r²SCAN+rVV10 run on layered hexagonal AlN alloyed with Ca and Hf (16.7% and 16.7% of the cation sublattice, respectively), flat layers imposed, clamped to the wurtzite phase's (0001) plane at -1% biaxial strain, one quasi-random Al32Ca8Hf8N48 cell finished: mean Bader charge of Al = 2.50 e, mean Bader charge of Ca = 1.38 e, mean Bader charge of Hf = 2.32 e, mean Bader charge of N = -2.29 e
r²SCAN+rVV10 run on layered hexagonal AlN alloyed with Zn and Ti (8.33% and 8.33% of the cation sublattice, respectively), flat layers imposed, clamped to the wurtzite phase's (0001) plane at +1% biaxial strain, one quasi-random Al40Zn4Ti4N48 cell finished: mean Bader charge of Al = 2.52 e, mean Bader charge of Zn = 1.13 e, mean Bader charge of Ti = 2.05 e, mean Bader charge of N = -2.37 e
r²SCAN+rVV10 run on Ca-doped AlN in the planar-constrained layered hexagonal phase (6.25% cation substitution, compensating vacancies at 2.08% of N sites), stress-free, one quasi-random Al45Ca3N47 cell finished: mean Bader charge of Al = 2.52 e, mean Bader charge of Ca = 1.38 e, mean Bader charge of N = -2.50 e
r²SCAN+rVV10 run on non-polar orthorhombic (Pbcn) HfO2 with Al on 6.25% of the cation sites and H on 3.12% of the anion sites, stress-free, one quasi-random Hf30Al2O62H2 cell finished: mean Bader charge of Al = 2.58 e, mean Bader charge of Hf = 2.73 e, mean Bader charge of O = -1.38 e, mean Bader charge of H = -0.66 e
r²SCAN+rVV10 run on zinc blende AlN with Be on 16.7% of the cation sites and Ge on 16.7% of the cation sites, stress-free, one quasi-random Al32Be8Ge8N48 cell finished: mean Bader charge of Al = 2.49 e, mean Bader charge of Ge = 2.05 e, mean Bader charge of Be = 1.73 e, mean Bader charge of N = -2.29 e
r²SCAN+rVV10 run on sphalerite-type AlN with Zn and Ge occupying 25% and 25% of the cation sublattice, respectively, stress-free, one quasi-random Al24Zn12Ge12N48 cell finished: mean Bader charge of Al = 2.49 e, mean Bader charge of Ge = 2.05 e, mean Bader charge of Zn = 1.10 e, mean Bader charge of N = -2.04 e
r²SCAN+rVV10 run on Ga/Y co-doped rocksalt AlN with 12.5% Ga and 12.5% Y on the cation sites, stress-free, one quasi-random Al36Ga6Y6N48 cell finished: mean Bader charge of Al = 2.52 e, mean Bader charge of Y = 1.99 e, mean Bader charge of Ga = 1.71 e, mean Bader charge of N = -2.35 e
r²SCAN+rVV10 run on sphalerite-type AlN with Ga and La occupying 12.5% and 12.5% of the cation sublattice, respectively, stress-free, one quasi-random Al36Ga6La6N48 cell finished: mean Bader charge of Al = 2.48 e, mean Bader charge of La = 1.80 e, mean Bader charge of Ga = 1.59 e, mean Bader charge of N = -2.29 e
r²SCAN+rVV10 run on rs-Al₀.₆₇Sc₀.₃₃N doped with 8.33 cation% Zn and 8.33 anion% O, stress-free, one quasi-random Al28Sc16Zn4N44O4 cell finished: mean Bader charge of Al = 2.52 e, mean Bader charge of Sc = 1.90 e, mean Bader charge of Zn = 1.16 e, mean Bader charge of N = -2.26 e, mean Bader charge of O = -1.62 e
r²SCAN+rVV10 run on layered hexagonal (held flat) AlN with Ga on 4.17% of the cation sites and Gd on 4.17% of the cation sites, stress-free, one quasi-random Al44Ga2Gd2N48 cell finished: mean Bader charge of Al = 2.52 e, mean Bader charge of Ga = 1.71 e, mean Bader charge of Gd = 1.85 e, mean Bader charge of N = -2.46 e
r²SCAN+rVV10 run on Be/Sn co-doped rocksalt AlN with 16.7% Be and 16.7% Sn on the cation sites, stress-free, one quasi-random Al32Be8Sn8N48 cell finished: mean Bader charge of Al = 2.54 e, mean Bader charge of Sn = 2.27 e, mean Bader charge of Be = 1.74 e, mean Bader charge of N = -2.36 e
r²SCAN+rVV10 run on layered hexagonal (held flat) AlN with Mg on 16.7% of the cation sites and Ti on 16.7% of the cation sites, clamped to the wurtzite phase's (0001) plane at -1% biaxial strain, one quasi-random Al32Mg8Ti8N48 cell finished: mean Bader charge of Al = 2.52 e, mean Bader charge of Mg = 1.70 e, mean Bader charge of Ti = 2.03 e, mean Bader charge of N = -2.30 e